Simulation summary

| compound | symmetry | method | result |
|---|---|---|---|
| FeSb3(PO4)6 | R3 | r²SCAN+U | number of 3p electrons per phosphorus atom in filled states 1.1; centre of gravity of the occupied P 3p states with respect to the top of the valence band -5.33 eV; number of 2p electrons per oxygen atom in filled states 5.1; centre of gravity of the occupied O 2p states with respect to the top of the valence band -2.98 eV |
| Y2Ni7 | P63/mmc | r2SCAN | number of 4d electrons per yttrium atom in filled states 2.3; Y 4d-band center vs. E_F (occupied states) -2.70 eV; number of 3d electrons per nickel atom in filled states 8.8; Ni 3d-band center vs. E_F (occupied states) -1.96 eV |
| Bi2K3Se6Tl | C2/m, no. 12 | r²SCAN+rVV10 | number of 3p electrons per potassium atom in filled states 6.0; centre of gravity of the occupied K 3p states with respect to the top of the valence band -13.31 eV; number of 6s electrons per thallium atom in filled states 1.2; centre of gravity of the occupied Tl 6s states with respect to the top of the valence band -5.64 eV; number of 6p electrons per thallium atom in filled states 1.5; number of 6s electrons per bismuth atom in filled states 2.0 |
| CuAu-ordered Ga0.5Al0.5N | P-4m2, no. 115 | r2SCAN | number of 2p electrons per nitrogen atom in filled states 4.4; centre of gravity of the occupied N 2p states with respect to the top of the valence band -2.49 eV |
| RaPtH6 | R-3m | r2SCAN | number of 5d electrons per platinum atom in filled states 8.8; centre of gravity of the occupied Pt 5d states with respect to the top of the valence band -2.33 eV; number of 1s electrons per hydrogen atom in filled states 1.3; centre of gravity of the occupied H 1s states with respect to the top of the valence band -1.99 eV |
| BiRbSe3Zn | P2_1/m, no. 11 | r²SCAN+rVV10 | number of 4p electrons per rubidium atom in filled states 6.0; centre of gravity of the occupied Rb 4p states with respect to the top of the valence band -10.56 eV; number of 6s electrons per bismuth atom in filled states 2.0; centre of gravity of the occupied Bi 6s states with respect to the top of the valence band -9.83 eV; number of 6p electrons per bismuth atom in filled states 2.3; number of 3d electrons per zinc atom in filled states 10 |
| As4NiPd3TiZr2 | Pm, no. 6 | r2SCAN | number of 4d electrons per palladium atom in filled states 9.2; Pd 4d-band center vs. E_F (occupied states) -3.70 eV; number of 4s electrons per arsenic atom in filled states 1.6; As 4s-band center vs. E_F (occupied states) -12.03 eV; number of 4p electrons per arsenic atom in filled states 3.8; As 4p-band center vs. E_F (occupied states) -4.13 eV |
| C14H14Cu2I2N4 | P-1, no. 2 | r²SCAN+rVV10 | number of 3d electrons per copper atom in filled states 9.7; centre of gravity of the occupied Cu 3d states with respect to the top of the valence band -1.03 eV; number of 2p electrons per carbon atom in filled states 2.6; centre of gravity of the occupied C 2p states with respect to the top of the valence band -6.28 eV; number of 2p electrons per nitrogen atom in filled states 3.4; centre of gravity of the occupied N 2p states with respect to the top of the valence band -5.81 eV |
| Ba5OP2S | Cmc2_1, no. 36 | r²SCAN+rVV10 | number of 3p electrons per sulfur atom in filled states 5.3; centre of gravity of the occupied S 3p states with respect to the top of the valence band -2.78 eV |
| C16H14INO | P2_1, no. 4 | r²SCAN+rVV10 | number of 2p electrons per nitrogen atom in filled states 3.6; centre of gravity of the occupied N 2p states with respect to the top of the valence band -3.84 eV; number of 5p electrons per iodine atom in filled states 4.9; centre of gravity of the occupied I 5p states with respect to the top of the valence band -1.70 eV |
| ordered CsCd0.5Zn0.5Sb | Ibam, no. 72 | r²SCAN+rVV10 | number of 5p electrons per cesium atom in filled states 6.0; Cs 5p-band center vs. E_F (occupied states) -9.81 eV; number of 4d electrons per cadmium atom in filled states 10; Cd 4d-band center vs. E_F (occupied states) -8.96 eV; number of 3d electrons per zinc atom in filled states 10; Zn 3d-band center vs. E_F (occupied states) -7.10 eV |
| Cr3Hf2Ir | P6_3/mmc, no. 194 | r2SCAN | number of 5d electrons per hafnium atom in filled states 3.0; Hf 5d-band center vs. E_F (occupied states) -2.27 eV; number of 3d electrons per chromium atom in filled states 5.1; Cr 3d-band center vs. E_F (occupied states) -2.05 eV; number of 5d electrons per iridium atom in filled states 7.9; Ir 5d-band center vs. E_F (occupied states) -3.61 eV |